Computed values

crystal; space group; case; theory; remark; result
CdMg3S2Se2; P3m1; -; PET-OMAD-S (machine-learned potential); -; average volume per atom 25 Å³/atom
monoclinic Li₂IrO₃; C2/m; -; PBE; -; E_f -1.1 eV atom⁻¹
monoclinic InS; C2/m; -; PBE+D3(BJ); -; m_h* (harmonic average over directions) 0.303 m_e
monoclinic In₃GaN₄; Pm; -; mBJ; -; calculated minimum direct band gap 1.113 eV
rhombohedral Al₅P₃As₂; R3m; ε_biax = +4.5% in the (0001) plane; PET-MAD-S 1.6 (machine-learned potential); -; average volume per atom 23 Å³/atom
HfZr2N3; P-6m2; +0.5% biaxial strain in the (0001) plane; PET-OMAD-S (machine-learned potential); -; average volume per atom 12 Å³/atom
tetragonal HfTiS₄; P-4m2; -; HSE06; -; calculated E_g 1.1 eV
hexagonal NbN; P6₃mc; -; MS2; -; "mean density of states in a window of roughly ±0.2 eV centred on E_F 0.267 states/eV per atom; average electron speed at the Fermi level 3.095 10⁵ m/s"
trigonal Sb₄NI; P3m1; same cell size and shape as As₄NI; rev-vdW-DF2; doubtful; mean density of states in a window of roughly ±0.4 eV centred on E_F 0.413 states/eV per atom
YSc4GaN6; Cm; +1% biaxial strain in the (100) plane, other dimensions held; r²SCAN; -; "m_h* (harmonic average over directions) 0.438 m_e; strain energy per atom 3.150 meV atom⁻¹; average in-plane normal stress (+ tensile, − compressive) 4.579 GPa"
LiNbO2; P63/mmc; -2% biaxial strain in the (11-20) plane; PBEsol; -; electron band mass 1.22 m_e
monoclinic MgCdZn₂S₄; Pm; ε_biax = -1.5% in the (001) plane; PBE; -; "m_h* (harmonic average over directions) 0.447 m_e; strain energy per atom 3.496 meV atom⁻¹; average in-plane normal stress (+ tensile, − compressive) -1.578 GPa"